Calculated properties

[r²SCAN shifted to the HSE06 gap] LiHoSe2 (#166): refractive index at 589 nm (across c) = 2.66, refractive index at 589 nm (along c) = 2.51
[r²SCAN+rVV10 shifted to the HSE06 gap] Li2Ba4Cd3P6 (#63): refractive index at 589 nm (along a) = 3.64, refractive index at 589 nm (along b) = 3.89, refractive index at 589 nm (along c) = 3.47
[r²SCAN+rVV10 shifted to the HSE06 gap] NaRuBr6 (#84): refractive index at 589 nm (across c) = 1.51, refractive index at 589 nm (along c) = 1.35
[r²SCAN+rVV10 shifted to the HSE06 gap] Ba2BiPaS6 (#12): refractive index at 589 nm (along b) = 2.89, refractive index at 589 nm (nearly perpendicular to the bc plane) = 2.91, refractive index at 589 nm (at 5° from c) = 2.93
[r²SCAN shifted to the HSE06 gap] KAgGaF6 (#5): refractive index at 589 nm (at 33° from c) = 1.42, refractive index at 589 nm (at 35° from a) = 1.52, refractive index at 589 nm (along b) = 1.60
[r²SCAN+rVV10 shifted to the HSE06 gap] K2Hg2Te2S (#12): refractive index at 589 nm (along b) = 2.84, refractive index at 589 nm (at 21° from a) = 2.97, refractive index at 589 nm (at 56° from c) = 3.44
[r²SCAN+rVV10 shifted to the HSE06 gap] C13H15ClN2O (#4): refractive index at 589 nm (along b) = 1.59, refractive index at 589 nm (at 25° from a) = 1.97, refractive index at 589 nm (at 29° from c) = 2.08
[r²SCAN shifted to the HSE06 gap] Li4TiIrO6 (#5): refractive index at 589 nm (at 35° from a) = 2.26, refractive index at 589 nm (at 20° from c) = 1.97, refractive index at 589 nm (at 38° from b) = 2.10
[r²SCAN+rVV10 shifted to the HSE06 gap] Tl2YBiSe4 (P2/m): refractive index at 589 nm (at 6° from a) = 3.96, refractive index at 589 nm (along b) = 4.17, refractive index at 589 nm (nearly perpendicular to the ab plane) = 4.20
[r²SCAN shifted to the HSE06 gap] Ra3MgTa2O9 (#164): refractive index at 589 nm (across c) = 2.10, refractive index at 589 nm (along c) = 2.08
[r²SCAN+rVV10 shifted to the HSE06 gap] Ba2AuN (#166): refractive index at 589 nm (across c) = 3.68, refractive index at 589 nm (along c) = 4.27
[r²SCAN shifted to the HSE06 gap] KCaVO4 (#63): refractive index at 589 nm (along a) = 1.85, refractive index at 589 nm (along b) = 1.91, refractive index at 589 nm (along c) = 1.87
[r²SCAN shifted to the HSE06 gap] KCaAsO4 (#63): refractive index at 589 nm (along a) = 1.67, refractive index at 589 nm (along b) = 1.71, refractive index at 589 nm (along c) = 1.68
[r²SCAN shifted to the HSE06 gap] LiPr2RuO6 (P21/c): refractive index at 589 nm (at 3° from c) = 2.38, refractive index at 589 nm (at 39° from a) = 2.43, refractive index at 589 nm (at 21° from b) = 2.47
[r²SCAN+rVV10 shifted to the HSE06 gap] C12H22N2O2S2 (#2): refractive index at 589 nm (at 6° from b) = 1.64, refractive index at 589 nm (at 32° from a) = 1.72, refractive index at 589 nm (at 28° from c) = 1.77
[r²SCAN+U shifted to the HSE06 gap] chromium(II,III) oxide (Cr3O4) (#141): refractive index at 589 nm (across c) = 2.37, refractive index at 589 nm (along c) = 2.38